PBEsol run on SrZn3O4 (Pm-3m) finished: energy of formation = -1.45 eV per atom
LDA run on GeSi9 (I-4) finished: energy of formation = 0.00 eV per atom
MACE-MPA-0 (machine-learned potential) run on NaLi2Zr3Rh3Sn3 (Imm2) finished: energy of formation = -0.63 eV per atom
HSE06 run on Ti6Mn3TlIn2 (Cmmm) finished: energy of formation = 0.14 eV per atom
PET-MAD-S 1.6 (machine-learned potential) run on Sn2SbAs5 (Fmm2) finished: energy of formation = 0.00 eV per atom
SevenNet-0 (machine-learned potential) run on PdNiGe2Si2 (R-3m) (remark: doubtful: it relaxed to a cell whose proportions differ from the given one's by over 8%) finished: energy of formation = -0.27 eV per atom
RPA@r²SCAN run on 2H-CuGaO2 (P6_3/mmc) finished: energy of formation = -1.58 eV per atom
optB88-vdW run on KNbS3 (Amm2) (remark: doubtful: it includes the strain energy of another functional's geometry) finished: energy of formation = -1.21 eV per atom
HSE06 run on RuMo3C2N2 (P-3m1) (remark: doubtful: it includes the strain energy of another functional's geometry) finished: energy of formation = -0.16 eV per atom
vdW-DF3-opt1 run on Nb3Rh (Fm-3m) finished: energy of formation = -0.23 eV per atom
MS2 run on LiYPtSn (F-43m) finished: energy of formation = -0.97 eV per atom
PET-OMAD-S (machine-learned potential) run on Y2Sc2CAs2 (I4/mmm) finished: energy of formation = -1.14 eV per atom